Calculated properties

With r²SCAN, we obtain for an excess Ir atom in non-crystalline Zr2Al2O7 (charge +1, mean over cells' lowest sites) (remark: a learned potential made the glass) a Bader charge of Ir of 0.48 e and a net spin moment of 0.0 μB.